1. TaBa<sub>2</sub>O<sub>3</sub>N in Cmcm, no. 63: DFT-r2SCAN elastic tensor component C<sub>44</sub> 80.2 GPa, elastic tensor component C<sub>55</sub> 40.3 GPa, elastic tensor component C<sub>66</sub> 40.2 GPa